Formula, Symmetry, Case, Theory, Remark, Result
tetragonal TiRh2Al, I4/mmm, "neutral vacancy on the titanium sublattice (VTi), calculated in a cell of 32 atoms", hybrid DFT (HSE06), -, density of states within about 0.4 eV of the Fermi energy 0.309 states/eV per atom
orthorhombic LaScAl4, Pmma, -, LDA (VWN), -, density of states within about 0.4 eV of the Fermi energy 0.586 states/eV per atom
rhombohedral Hf2Ta2V3C7, R3m, -, DFT (r2SCAN), -, density of states within about 0.4 eV of the Fermi energy 0.357 states/eV per atom
LaScZn2, P4/mmm, "Hf substituting for La, 1 in 8", DFT-PBEsol, -, density of states within about 0.4 eV of the Fermi energy 0.923 states/eV per atom
PtNiCu2Al6, P3m1, -, r2SCAN+SOC, -, density of states within about 0.4 eV of the Fermi energy 0.186 states/eV per atom
cubic PdNi5Te8, F-43m, -, DFT-PBEsol, -, density of states within about 0.4 eV of the Fermi energy 0.592 states/eV per atom
orthorhombic Ti2NbCo3, Imma, -, MS-PBEl, -, density of states within about 0.4 eV of the Fermi energy 0.721 states/eV per atom
tetragonal Ti2Si, I4/mcm, -, hybrid DFT (HSE06), -, density of states within about 0.4 eV of the Fermi energy 0.365 states/eV per atom
monoclinic Fe3Co3Pt2Ni2, Pm, "iridium on the platinum site (IrPt) (14-fold site), 1-in-6 replacement", DFT (LDA), -, density of states within about 0.4 eV of the Fermi energy 1.082 states/eV per atom; spin polarization around the Fermi energy -35.08 %; net spin magnetization integrated over the cell 45.19 μ_B; maximum atom-resolved spin moment 2.738 μ_B
tetragonal RuPt8, I4/mmm, "palladium on the platinum site (PdPt) (next to 10 Pt and 2 Ru), 1-in-24 replacement", SCAN+rVV10, -, density of states within about 0.4 eV of the Fermi energy 1.436 states/eV per atom
hexagonal ordered Ti5Ge1.5Si1.5, P-62m, -, SCAN+rVV10, -, density of states within about 0.4 eV of the Fermi energy 0.660 states/eV per atom
orthorhombic Fe3B4, Immm, "sulfur on the boron site (SB) (9-fold site), 1-in-20 replacement", DFT (r2SCAN), -, density of states within about 0.4 eV of the Fermi energy 0.464 states/eV per atom; spin polarization around the Fermi energy -29.37 %; net spin magnetization integrated over the cell 27.81 μ_B; maximum atom-resolved spin moment 2.503 μ_B
Al, I4/mmm, -, hybrid DFT (HSE06), doubtful, density of states within about 0.4 eV of the Fermi energy 0.325 states/eV per atom
monoclinic Hf2Zr2FeNiAs2, Pm, -, DFT (r2SCAN), -, density of states within about 0.4 eV of the Fermi energy 0.675 states/eV per atom; mixing enthalpy with respect to Pm Zr4FeNiAs2 and Pm Hf4FeNiAs2 1.884 meV per atom
hexagonal Zr2TiNbN4, P-6m2, "neutral zirconium antisite on the niobium site (ZrNb), calculated in a cell of 72 atoms", DFT (r2SCAN), -, density of states within about 0.4 eV of the Fermi energy 0.358 states/eV per atom
rhombohedral Ag3Cu3Al, R3m, "indium on the silver site (InAg) (site 3 of 3), 1-in-12 replacement", DFT (LDA), -, density of states within about 0.4 eV of the Fermi energy 0.291 states/eV per atom
HfZr3N2, Cmmm, "neutral H interstitial, 24-atom cell", hybrid DFT (HSE06), -, density of states within about 0.4 eV of the Fermi energy 0.314 states/eV per atom
monoclinic LaYRh2Ge4, C2/m, "lead on the germanium site (PbGe) (site 2 of 3), 1-in-16 replacement", DFT-PBEsol, -, density of states within about 0.4 eV of the Fermi energy 0.431 states/eV per atom
rhombohedral Sc2SiTe, R-3m, "phosphorus on the silicon site (PSi), 1-in-7 replacement", r2SCAN+D3(BJ), -, density of states within about 0.4 eV of the Fermi energy 0.201 states/eV per atom
tetragonal Zr2AgS4, I41/amd, "neutral vacancy on the zirconium sublattice (VZr), calculated in a cell of 28 atoms", DFT (r2SCAN), -, density of states within about 0.4 eV of the Fermi energy 0.027 states/eV per atom
orthorhombic Zr2O, Pnnm, -, DFT (LDA), -, density of states within about 0.4 eV of the Fermi energy 0.521 states/eV per atom
hexagonal Hf2PdAl3, P63/mmc, "neutral palladium antisite on the aluminum site (PdAl), calculated in a cell of 36 atoms", HSEsol, -, density of states within about 0.4 eV of the Fermi energy 0.610 states/eV per atom
tetragonal MgZr12Al3, P4/mmm, "germanium on the aluminum site (GeAl) (site 1 of 2), 1-in-6 replacement", optB88-vdW, -, density of states within about 0.4 eV of the Fermi energy 0.950 states/eV per atom
rhombohedral LaZrN2, R-3m, "molybdenum on the zirconium site (MoZr), 1-in-7 replacement", hybrid DFT (HSE06), -, density of states within about 0.4 eV of the Fermi energy 0.224 states/eV per atom
monoclinic RhIr2Te6, C2/m, "bismuth on the tellurium site (BiTe) (next to 3 Ir), Bi doping level: 4.17%", DFT (LDA), -, density of states within about 0.4 eV of the Fermi energy 0.333 states/eV per atom
trigonal Ni2AuIn2, P3m1, "neutral vacancy on the gold sublattice (VAu) (11-fold site), calculated in a cell of 30 atoms", r2SCAN+rVV10, -, density of states within about 0.4 eV of the Fermi energy 0.577 states/eV per atom
β-Nb2C, P-31m, "Zr substituting for Nb, 1 in 18", DFT (r2SCAN), -, density of states within about 0.4 eV of the Fermi energy 0.489 states/eV per atom
CoNi2Sb, P4/mmm, -, r2SCAN+rVV10, -, density of states within about 0.4 eV of the Fermi energy 0.820 states/eV per atom
fluorite-type PtSn2, -, "gold on the tin site (AuSn), 1-in-16 replacement", DFT (r2SCAN), -, density of states within about 0.4 eV of the Fermi energy 0.325 states/eV per atom
tetragonal MgTiCu4, P4/mmm, "neutral vacancy on the copper sublattice (VCu) (14-fold site), calculated in a cell of 24 atoms", MS1, -, density of states within about 0.4 eV of the Fermi energy 0.489 states/eV per atom; spin polarization around the Fermi energy 12.66 %; maximum atom-resolved spin moment 0.579 μ_B
orthorhombic Mo2Ir3B5, Imm2, "neutral vacancy on the iridium sublattice (VIr) (4-fold site), calculated in a cell of 50 atoms", vdW-DF, -, density of states within about 0.4 eV of the Fermi energy 0.373 states/eV per atom
SrCa2Zn5Ga4, C2, -, DFT (LDA), -, density of states within about 0.4 eV of the Fermi energy 0.352 states/eV per atom; mixing enthalpy with respect to R-3m SrCa2Zn9 and R-3m SrCa2Ga9 -28.02 meV per atom